First-principles data

When the H-O pair (interstitial H and O off-centre on a vacant Ir site) in Ir (space group Fm-3m) (108-site supercell, 5.18 Å apart, sharing no host neighbours, H beside 6 Ir, O beside 3 Ir) is calculated with DFT (r2SCAN), the O off-site displacement is 1.11 angstrom.